Calculated properties

According to CCSD(T)//PBE0-D3(BJ), the gas-phase reaction S(OiPr)2 → SH(OiPr) + Me2CO (remark: not checked against measurements) has an activation enthalpy at 298 K (one step) of 213.7 kJ/mol. According to r2SCAN-D4//PBE0-D3(BJ), the gas-phase reaction Ga(OEt) → Ga(OH) + C2H4 (remark: not checked against measurements) has an activation enthalpy at 298 K (one step) of 251.4 kJ/mol. At the PW6B95-D3(BJ)//ωB97X-D3(BJ) level, the gas-phase reaction HfCp2Cl2 + cyclo[OSiH2OSiH2OSiH2] → Hf(OSiH2OSiH2OSiH2Cl)Cp2Cl (second reactant: a molecular model of a siloxane ring of three Si; surface modeled: silica) (remark: not checked against measurements) shows an activation enthalpy at 298 K (from separated reactants, singlet path) of 76.0 kJ/mol. According to ωB97M-V//PBE0-D3(BJ), the gas-phase reaction SnH3I → SnH2 + HI (remark: not checked against measurements) has an activation enthalpy at 298 K (one step) of 186.9 kJ/mol, a Gibbs energy of activation at 298 K and 1 bar (one step) of 183 kJ/mol, a Gibbs energy of activation at 500 K and 1 bar (one step) of 181 kJ/mol and a Gibbs energy of activation at 700 K and 1 bar (one step) of 178 kJ/mol. According to CCSD(T)//ωB97M-V, the gas-phase reaction BEt3 → BHEt2 + C2H4 (remark: the same calculation in ωB97M-V missed its lab check) has an activation enthalpy at 298 K (one step) of 140.1 kJ/mol. At the PBE0-D3(BJ) level, the gas-phase reaction Hf(OMe)4 → HfH(OMe)3 + HCHO (remark: not checked against measurements; the saddle lies below the separated products) shows an activation enthalpy at 298 K (one step) of 237.1 kJ/mol and an activation entropy at 298 K and 1 bar (one step) of 10 J/(mol K). At the ωB97M(2)//PBE0-D3(BJ) level, the gas-phase reaction SeH(vinyl) → SeH2 + C2H2 (remark: not checked against measurements) shows an activation enthalpy at 298 K (one step) of 339.2 kJ/mol. According to PBE0-D3(BJ), the gas-phase reaction SiHMe(OEt)2 + HF → SiHF(OEt)2 + CH4 (remark: not checked against measurements; the barrier from the reactants' complex may be much higher) has an activation enthalpy at 298 K (one step, from separated reactants) of 120.9 kJ/mol and an activation entropy at 298 K and 1 bar (one step, from separated reactants) of -163 J/(mol K). At the PBE0-D3(BJ)//ωB97X-D3(BJ) level, the silyl-transfer reaction MoO2Br2 + SiHCl3 → MoO2(SiCl3)Br + HBr in the gas phase (remark: not checked against measurements) shows an activation enthalpy at 298 K (from separated reactants, singlet path) of 155.0 kJ/mol. According to PW6B95-D3(BJ)//ωB97X-D3(BJ), the protonolysis reaction SiHCl3(g) + H2O2(g) → SiCl3OOH(g) + H2(g) (remark: the same calculation in ωB97M-V missed its lab check on activation energies) has an activation enthalpy at 298 K (from separated reactants, singlet path) of 133.4 kJ/mol. According to r2SCAN-D4//ωB97X-D3(BJ), the gas-phase protolysis SiH(CH3)3 + HCOOH → Si(CH3)3(OCHO) + H2 (remark: the same calculation in ωB97M-V missed its lab check on activation energies) has an activation enthalpy at 298 K (from separated reactants, singlet path) of 92.3 kJ/mol. According to ωB97M-V//ωB97X-D3(BJ), the gas-phase reaction Ta((CH3)3CN)(N(CH3)2)3 + CH3OH → Ta((CH3)3CNH)(N(CH3)2)3(CH3O) (remark: not checked against measurements) has an activation enthalpy at 298 K (from separated reactants, singlet path) of 0.4 kJ/mol. At the ωB97M-V//PBE0-D3(BJ) level, the gas-phase reaction GaCl2(NEtMe) → GaCl2(NHMe) + C2H4 (remark: not checked against measurements) shows an activation enthalpy at 298 K (one step) of 311.6 kJ/mol, a Gibbs energy of activation at 298 K and 1 bar (one step) of 313 kJ/mol, a Gibbs energy of activation at 500 K and 1 bar (one step) of 313 kJ/mol and a Gibbs energy of activation at 700 K and 1 bar (one step) of 314 kJ/mol. According to ωB97M-V//PBE0-D3(BJ), the gas-phase reaction SiBr4 + H2O → SiBr3(OH) + HBr (remark: not checked against measurements; the barrier from the reactants' complex may be much higher) has an activation enthalpy at 298 K (one step, from separated reactants) of 77.8 kJ/mol, a Gibbs energy of activation at 298 K and 1 bar (one step, from separated reactants) of 119 kJ/mol, a Gibbs energy of activation at 500 K and 1 bar (one step, from separated reactants) of 147 kJ/mol and a Gibbs energy of activation at 700 K and 1 bar (one step, from separated reactants) of 175 kJ/mol. At the PBE0-D3(BJ) level, the gas-phase reaction In(NMe2) → InH + MeN=CH2 (remark: not checked against measurements; the saddle lies below the separated products) shows an activation enthalpy at 298 K (one step) of 132.9 kJ/mol and an activation entropy at 298 K and 1 bar (one step) of 11 J/(mol K). According to PW6B95-D3(BJ)//ωB97X-D3(BJ), the gas-phase addition reaction of RuO4 with SiH2Cl2 giving RuO3(SiH2ClO)Cl (remark: not checked against measurements) has an activation enthalpy at 298 K (from separated reactants, singlet path) of 105.2 kJ/mol. According to r2SCAN-D4//PBE0-D3(BJ), the gas-phase reaction Nb(NtBu)(NEt2)3 → Nb(NtBu)H(NEt2)2 + EtN=CHMe (remark: not checked against measurements; the saddle lies below the separated products) has an activation enthalpy at 298 K (one step) of 156.8 kJ/mol. At the PW6B95-D3(BJ)//ωB97X-D3(BJ) level, the gas-phase reaction WF6 + Si(NH2)4 → W(NHSi(NH2)3)F5 + HF (second reactant: a molecular model of an amino group; surface modeled: silicon nitride) (remark: not checked against measurements; another of the model's groups binds in the highest saddle, which may lie too low) shows an activation enthalpy at 298 K (from separated reactants, singlet path) of 51.8 kJ/mol. At the ωB97M(2)//PBE0-D3(BJ) level, the gas-phase reaction TeH(OMe) → Te + MeOH (remark: not checked against measurements; the products need a change of spin) shows an activation enthalpy at 298 K (one step) of 158.6 kJ/mol. According to r2SCAN-D4//PBE0-D3(BJ), the gas-phase reaction ZnMe(NHiPr) → ZnHMe + HN=CMe2 (remark: not checked against measurements) has an activation enthalpy at 298 K (one step) of 143.0 kJ/mol. According to ωB97M(2)//PBE0-D3(BJ), the gas-phase reaction TiH4 + H2O → TiH3(OH) + H2 (remark: not checked against measurements; the reactants first form a complex; the barrier from the reactants' complex may be much higher) has an activation enthalpy at 298 K (one step, from separated reactants) of -59.5 kJ/mol. At the ωB97M-V//PBE0-D3(BJ) level, the gas-phase reaction Sn(OMe)4 + H2O → Sn(OH)(OMe)3 + MeOH (remark: not checked against measurements; the saddle lies below the separated products; the reactants first form a complex; the barrier from the reactants' complex may be much higher) shows an activation enthalpy at 298 K (one step, from separated reactants) of -16.4 kJ/mol, a Gibbs energy of activation at 298 K and 1 bar (one step, from separated reactants) of 32 kJ/mol, a Gibbs energy of activation at 500 K and 1 bar (one step, from separated reactants) of 64 kJ/mol and a Gibbs energy of activation at 700 K and 1 bar (one step, from separated reactants) of 95 kJ/mol. According to CCSD(T)//PBE0-D3(BJ), the gas-phase reaction Al(C2H5)2(CH3O) → AlH(C2H5)2 + HCHO (remark: the same calculation in ωB97M-V missed its lab check on main-group barriers; the saddle lies below the separated products) has an activation enthalpy at 298 K (one step) of 187.4 kJ/mol. At the ωB97M-V//ωB97X-D3(BJ) level, the gas-phase reaction MoOCl4 + cyclo[OSiH2OSiH2OSiH2OSiH2] → MoO(OSiH2OSiH2OSiH2OSiH2Cl)Cl3 (second reactant: a molecular model of a siloxane ring of four Si; surface modeled: silica) (remark: not checked against measurements) shows an activation enthalpy at 298 K (from separated reactants, singlet path) of 53.7 kJ/mol. According to r2SCAN-D4//ωB97X-D3(BJ), the protonolysis reaction PtCl2(CO)2(g) + HI(g) → PtClI(CO)2(g) + HCl(g) (remark: the same calculation in ωB97M-V missed its lab check on activation energies) has an activation enthalpy at 298 K (from separated reactants, singlet path) of 34.8 kJ/mol. At the PBE0-D3(BJ)//ωB97X-D3(BJ) level, the formation of TiBr3 and CH3Br from TiBr4 and CH3 via gas-phase abstraction (remark: the same calculation in ωB97M-V missed its lab check on activation energies) shows an activation enthalpy at 298 K (from separated reactants, doublet path) of 16.3 kJ/mol. According to CCSD(T)//ωB97X-D3(BJ), the gas-phase reaction HfCl4 + cyclo[NHSiH2NHSiH2] → Hf(cyclo[NSiH2NHSiH2])Cl3 + HCl (second reactant: a molecular model of a silazane ring of two Si; surface modeled: silicon nitride) (remark: not checked against measurements; the saddle lies below the separated products; a structure keeps a stray imaginary mode; its basis overbinds saddles with such heavy atoms, so the barrier is probably too low) has an activation enthalpy at 298 K (from separated reactants, singlet path) of 38.6 kJ/mol. According to ωB97M-V//ωB97X-D3(BJ), the gas-phase reaction SiCl(CH3)3 + SiH3OSiOSiH3 → Si(CH3)3(SiCl(OSiH3)2) (second reactant: a molecular model of a twofold Si, which is a silylene; surface modeled: silica) (remark: not checked against measurements) has an activation enthalpy at 298 K (from separated reactants, singlet path) of 64.5 kJ/mol. According to ωB97M-V//PBE0-D3(BJ), the gas-phase reaction Sb(NHMe)3 → SbH(NHMe)2 + HN=CH2 (remark: not checked against measurements) has an activation enthalpy at 298 K (one step) of 207.1 kJ/mol, a Gibbs energy of activation at 298 K and 1 bar (one step) of 209 kJ/mol, a Gibbs energy of activation at 500 K and 1 bar (one step) of 210 kJ/mol and a Gibbs energy of activation at 700 K and 1 bar (one step) of 211 kJ/mol. At the r2SCAN-D4//ωB97X-D3(BJ) level, the protonolysis reaction MoCl4(g) + HCOOH(g) → Mo(HCOO)Cl3(g) + HCl(g) (remark: the same calculation in ωB97M-V missed its lab check on activation energies) shows an activation enthalpy at 298 K (from separated reactants, triplet path) of 17.7 kJ/mol. At the ωB97M-V//ωB97X-D3(BJ) level, the gas-phase silylation SiH2Cl2 + SiHCl3 → SiHCl2SiCl3 + H2 (remark: not checked against measurements) shows an activation enthalpy at 298 K (from separated reactants, singlet path) of 279.4 kJ/mol. At the ωB97M-V//ωB97X-D3(BJ) level, the gas-phase reaction TiCl4 + cyclo[CH2SiH2CH2SiH2] → Ti(CH2SiH2CH2SiH2Cl)Cl3 (second reactant: a molecular model of a carbosilane ring of two Si; surface modeled: a low-k organosilicate) (remark: not checked against measurements; another of the model's groups binds in the highest saddle, which may lie too low) shows an activation enthalpy at 298 K (from separated reactants, singlet path) of 122.1 kJ/mol.